Computed values

B2GP-PLYP-D3(BJ)//ωB97X-D3(BJ) gives the gas-phase ion-pair formation e⁻ + SeCl(OMe) → Se(OMe)⁺ + Cl⁻ + e⁻ (remark: not checked against measurements) a thermochemical threshold at 0 K of 7.71 eV.
a collision-limit estimate on PBE0-D3(BJ) with Lindemann falloff gives the gas-phase reaction Hf(CH3)2Cp2 → Hf(CH3)Cp2 + CH3 (remark: not checked against measurements) a log10 of the upper limit to the rate constant in s⁻¹ at 300 °C in 100 Pa of N2 of -6.1.
transition-state theory on PBEsol predicts that an isolated Ru atom on Rh(111) precovered with 1/4 monolayer of I (remark: not checked against measurements; the adatom is metastable, as it's lower once it enters or rearranges the surface; functionals disagree on its spin; the added element's arrangement is assumed; the prefactor is assumed, and may be tenfold off) has a k_hop per path along the easiest direction (T = 25 °C) of 1.3e+09 s⁻¹, a k_hop per path along the easiest direction (T = 100 °C) of 9.1e+09 s⁻¹, a k_hop per path along the easiest direction (T = 250 °C) of 8.9e+10 s⁻¹ and a k_hop per path along the easiest direction (T = 400 °C) of 3.3e+11 s⁻¹.
r2SCAN-D4/SMD//B3LYP-D4 with 12 explicit outer waters predicts that the formation of [Ti(C2O4)(OH)2(H2O)2] from [Ti(OH)4(H2O)2] and C2H2O4 in aqueous solution with release of 2 H2O (ligand, in any protonation state: oxalate) (remark: not checked against measurements, and ωB97M-V/SMD's mean absolute error on binding constants is 1.8 log units) has a decadic logarithm of Keq at 25 °C of 11.4.
r2SCAN+rVV10 predicts that the reaction Ru(tmm)(CO)3 → Ru(tmm)(CO)2* + CO* (Ru(tmm)(CO)3 = tricarbonyl(trimethylenemethane)ruthenium) at a full inhibitor layer of (dimethylamino)trimethylsilane (bound by SiMe3(NMe2) → SiC5H14N* + ½ H2; 1.9 per nm²) on clean (0001) surface of ruthenium (1.57 nm² surface unit cell) (remark: not checked against measurements; the inhibitors move aside, over an unknown barrier) has a ΔE_rxn (separated reactants → adsorbed products) of -2.77 eV.
r²SCAN gives an interstitial P atom (P_i) in tetragonal lead titanium oxide [P4mm] (remark: the spin is unsure; a lower state may be missing) an unpaired-electron count n_unp at a net charge of +5 of 0.0, an unpaired-electron count n_unp at a net charge of +4 of 1, an unpaired-electron count n_unp at a net charge of +3 of 0.0, an unpaired-electron count n_unp at a net charge of -1 of 0.0 and a local magnetic moment on the P atom in charge state +4, within its PAW sphere of 0.20 μ_B.
ωB97X-D3(BJ) gives gaseous n-C5H12⁺ (doublet, cation of: pentane) a lowest sum of Hirshfeld atomic charges over one CH3 group of 0.11 e, a highest sum of Hirshfeld atomic charges within one CH3 group of 0.21 e, a lowest sum of Hirshfeld atomic charges over one CH2 group of 0.17 e, a highest sum of Hirshfeld atomic charges within one CH2 group of 0.26 e, a lowest spin population on any one CH3 group from Hirshfeld analysis of 0.02 and a highest spin population of a single CH3 unit from Hirshfeld analysis of 0.14.
rev-vdW-DF2 predicts that an adatom of F on free-standing monolayer 1T-HfS2 (remark: a shallow level, mostly set by the cell's size; depends on the cell's size; one charge is never the lowest in HSE06 (negative U); such values missed their lab check) has an E(0/1-) - E_VBM of 0.22 eV, an E_CBM - E(0/1-) of 1.00 eV and a (0/-1) transition level referenced to vacuum of -6.30 eV.
HSE06 on r2SCAN geometries gives a Zn atom (bonded to 4 O; 3.75 Å from the defect) at an O vacancy holding one H (charge -1; as H on metal; the missing O was bonded to 2 Ga and 1 Zn; nearest metals Zn at 1.6 Å, Ga at 1.8 Å, Ga at 1.9 Å, Zn at 3.2 Å and In at 3.3 Å) in InGaZnO4 in the amorphous state (remark: such values missed their lab check; a learned potential made the glass; it may ionize in a larger cell; metals trap two of the electrons, and in HSE06 such forms are almost never as stable as charge +1) a C_Q(⁶⁷Zn) of 34.5 MHz.
RPBE gives L12 PtCu3 (remark: not checked against measurements) a total Fermi surface area, summed over both spins of 33.3 Å⁻², a ⟨vF⟩ of 7.69 ×10⁵ m/s and a DOS at EF of 0.439 states/(eV atom).
HSE06 gives a vacancy–vacancy defect pair (V_Zr–V_O) in ordered Hf0.5Zr0.5O2 [Pc] (polar orthorhombic phase, Hf and Zr in alternate (001) planes, charge -1, spin 1/2, on the O site with 1 Hf and 2 Zr at a mean 2.11 Å, about C1 symmetry, nucleus: Zr with 8 O at 2.04 to 2.73 Å, 2.73 Å from the atom with the most spin) (remark: this charge is never the stable one; the isotropic part is numerically unsure by about 3 MHz; the isotropic part lacks core polarization) a smallest-magnitude principal value of the ⁹¹Zr hyperfine tensor of 4.23 MHz, an intermediate-magnitude principal value of the ⁹¹Zr hyperfine tensor of 4.75 MHz and a largest-magnitude principal value of the ⁹¹Zr hyperfine tensor of 5.28 MHz.
HSE06 (relaxed in HSE06) predicts that F on O's site in amorphous Ga-Zn oxide (Ga:Zn = 1:5) (at an O site originally bonded to Ga at 1.87 Å, Zn at 2.02 Å, Zn at 2.03 Å, Zn at 2.12 Å) (remark: a learned potential made the glass; not checked against measurements; one site in one model) has a reaction energy ΔE for V_O (charge 0) + ½F2 → filled site (charge +1) with EF at the conduction band minimum (negative if favourable) of -4.37 eV and a reaction energy ΔE for V_O (charge +2) + ½F2 → filled site (charge +1) with EF at the conduction band minimum (negative if favourable) of -4.48 eV.